Simulation summary

an O vacancy with added N near the interface of amorphous Al2O3 on amorphous InGaZnO4, 0.7 Å into the amorphous InGaZnO4 from interface 2
functional: HSE06
remark: one site in one model; a lower structure may be missing; not checked against measurements
binding energy of N relative to a free N atom (positive if bound), Fermi level at midgap of amorphous InGaZnO$_4$: 2.28 eV
binding energy with respect to atomic N (positive = exothermic binding) at E$_F$ = E$_C$ of amorphous InGaZnO$_4$: 4.43 eV

oxygen vacancy with incorporated nitrogen near the interface of amorphous SiO$_2$ on amorphous InGaZnO$_4$, model 2, 6.6 angstroms inside the InGaZnO$_4$ (amorphous) from interface 1
functional: HSE06
remark: one site in one model; a nearby site is lower; a lower state of another sort isn't counted; a lower structure may be missing; includes a wider rearrangement of the stack; not checked against measurements
energy required to remove the N atom to a free neutral atom at fixed defect charge +2: 3.92 eV